First-principles data

monoclinic Ca3DySb3 (Cc) / r²SCAN+rVV10 shifted to the HSE06 gap / refractive index at long wavelengths 3.47 / electronic permittivity 12.1 / refractive index at 589 nm 3.88 / birefringence at long wavelengths 0.076 / birefringence at 589 nm 0.137 / onset of direct absorption at 1 per μm 1.27 eV
orthorhombic LiBa2Cu3O6 (Fmmm) / r²SCAN shifted to the HSE06 gap / refractive index at long wavelengths 2.14 / electronic permittivity 4.59 / refractive index at 589 nm 2.44 / birefringence at long wavelengths 0.150 / birefringence at 589 nm 0.268 / onset of direct absorption at 1 per μm 2.11 eV
tetragonal Cs2CuF5 (P4/mmm) / r²SCAN shifted to the HSE06 gap / refractive index at long wavelengths 1.56 / electronic permittivity 2.43 / refractive index at 589 nm 1.60 / birefringence at long wavelengths 0.116 / birefringence at 589 nm 0.156 / Abbe number 19
orthorhombic Na3P11 (Pbcn) / r²SCAN shifted to the HSE06 gap / refractive index at long wavelengths 2.59 / electronic permittivity 6.69 / refractive index at 589 nm 2.81 / birefringence at long wavelengths 0.183 / birefringence at 589 nm 0.223 / onset of direct absorption at 1 per μm 2.74 eV